formula, space group, system, theory, remark, result
InGaZnO4 (amorphous), -, "O atom (bonded to 2 In and 1 Ga; 2.79 Å from the defect) at an O vacancy holding one H (charge -1; as H on metal; the missing O was bonded to 2 Ga and 1 Zn; nearest metals Ga at 1.5 Å, Ga at 1.5 Å, Zn at 2.0 Å, Zn at 3.8 Å and In at 3.8 Å)", r²SCAN, "such values missed their lab check; a learned potential made the glass; metals trap two of the electrons, and in HSE06 such forms are almost never as stable as charge +1", ¹⁷O QCC (C_Q) 4.42 MHz; electric-field-gradient (EFG) asymmetry η 0.33
(101)-oriented alpha-cristobalite SiO2 with a silanol number of 4.9 OH/nm2 (all single silanols), -, "reaction O-GaEt2* + H2O2 → O-GaEt(OOH)* + C2H6 (co-reactant's ligand exchange; following O-H* + GaEt3 → O-GaEt2* + C2H6; the grafted Ga is bonded to one O and one OH of the surface), calculated in a cell of 1.63 square nanometers", r²SCAN+rVV10, -, lower bound on the imaginary frequency of the transition state 1180 cm⁻¹
SiN(CH3)2 on Co/Si-terminated CoSi2(110), -, -, RPBE//rev-vdW-DF2, the same calculation in rev-vdW-DF2 missed its lab check, "formation energy with CH4(g), NH3(g), SiH4(g) and H2(g) as reference species 1.37 eV"
GaSb, F-43m, "Si on Sb's site at the Sb core of the 90° Shockley partial, Burgers vector 1/6⟨112⟩, line along ⟨110⟩, glide plane (111), core structure: glide set, with the double-period reconstruction, one defect per 17.3 Å of line", HSE06 on r²SCAN geometries, "the same calculation in r2SCAN missed its lab check in Si; includes the potential of a charged line, which depends on the cell; an electronic state is unsure", "defect–dislocation binding energy at EF = EV + 0.1 eV, positive for attraction 0.43 eV; defect–dislocation binding energy at EF = EV + 0.58 eV, positive for attraction 0.43 eV"
fragmentation Ta(CH3)(NH)Cl2(a) → Ta(NH)Cl2(a) + CH3(a) on (10-11)-oriented ε-TaN with nitrogen termination, -, -, optB88-vdW//rev-vdW-DF2, "the same calculation in rev-vdW-DF2 missed its lab check; the barrier may be far too high, as the path may not begin at the reactant's lowest pose; DFT didn't follow the whole path", transition-state energy relative to the adsorbed reactant 0.67 eV
amorphous HfO2 with 6.7 OH per nm², -, "Al atom (in C4H10AlO; bonded to O and C, and to 2 O of the surface) of the adsorbed product of the step O-H* + AlMe2(OiPr) → O-AlMe(OiPr)* + CH4, coverage 0.84 per nm²", r²SCAN+rVV10, "one small patch, and a learned potential made the glass; the product may have lower forms", "length of the Al–O bond 1.82 Å; length of the Al–C bond 1.95 Å; smallest r(Al–O) to a substrate atom 1.73 Å; distance from Al to the farthest surface O atom bonded to it 1.84 Å; height along the surface normal, measured from the adsorbate-free slab's topmost heavy atom -0.3 Å"
"initially bare Cu2O(111), after replacing 7.3 O per nm² by 2 Cl each", -, "reaction O(surface) + 2 HCl(g) → 2 Cl(surface) + H2O(g), simulation cell with a 1.24 nm² cross-section parallel to the surface", rev-vdW-DF2//r²SCAN+rVV10, "not checked against measurements; a rebuilt layer, which a real surface needn't reach", mean ΔE_rxn from zero up to this coverage -1.80 eV; mean energy of reaction for raising the coverage from 4.8 per nm² to this value -1.10 eV
"electron-induced cleavage of a free Ta(SH)5 molecule into neutral Ta(SH)4, the SH⁺ fragment ion and 2 outgoing electrons", -, -, CCSD(T)//ωB97X-D3(BJ), not checked against measurements, thermochemical onset at 0 K 12.91 eV
"amorphous multicomponent oxide with In, Ga and Zn cations in a mole ratio of 2:3:1", -, "Ga atom (bonded to 4 O; 2.87 Å from the defect) at an O vacancy with one H 2.6 Å away (charge -1; as H on metal; the missing O was bonded to 3 In; the metals nearest to the vacant site are In at 1.5 Å, In at 2.0 Å, In at 2.3 Å, Ga at 3.1 Å and Zn at 3.2 Å)", r²SCAN, "not checked against measurements; a learned potential made the glass; metals trap two of the electrons, and in HSE06 such forms are almost never as stable as charge +1; without the cell's charged background, about 0.2 eV higher per unit of positive charge; with the core hole its sign may differ", Ga 1s XPS binding energy shift (initial-state approximation) referenced to the mean of all Ga sites in the defect-free film -0.07 eV; initial-state gallium 1s core-electron binding energy minus that of the same atom without the defect 0.07 eV
reaction Co(iPr-dad)2* → Co(CH3CH(CH3)NCHCNCH(CH3)CH3)(iPr-dad)* + H* on Co/Si-terminated CoSi(100) precovered with 3.8 I per nm², -, "1.56 nm² cell, iPr-dad: 1,4-diisopropyl-1,4-diazabutadiene", r²SCAN+rVV10//rev-vdW-DF2, the same calculation in rev-vdW-DF2 missed its lab check on clean surfaces' barriers; the energy of spin polarization is rev-vdW-DF2's; the search may have missed a lower arrangement of the layer; the slab's lower magnetic state isn't used, transition-state energy relative to the adsorbed reactant 1.00 eV
bare W(110) surface, -, "C atom (bonded to H and 2 C, and to 2 W of the surface) of intact adsorbed ZrCp(NMe2)3, coverage 0.88 × 10¹⁴ cm⁻²", r²SCAN ΔSCF on r²SCAN+rVV10 geometries, "not checked against measurements; partly dissociated, with a bond stretched by over 18%", "core-level C 1s binding-energy shift (relative to C bonded to H, 2 C and Zr in gaseous ZrCp(NMe2)3, after adding the adsorbate-free surface's work function) -0.31 eV; initial-state part of the C 1s shift (relative to C bonded to H, 2 C and Zr in gaseous ZrCp(NMe2)3, after adding the adsorbate-free surface's work function) 2.34 eV; final-state (screening) part of the C 1s shift (relative to C bonded to H, 2 C and Zr in gaseous ZrCp(NMe2)3, after adding the adsorbate-free surface's work function) -2.65 eV"
cubic IrAl, "Pm-3m, #221", "vacancy-mediated Ge diffusion, replacing iridium, with an iridium-site vacancy as its partner", optB86b-vdW on r²SCAN geometries, the same calculation in r2SCAN missed its lab check; an upper bound, activation energy for diffusion with a frozen-in vacancy concentration 4.17 eV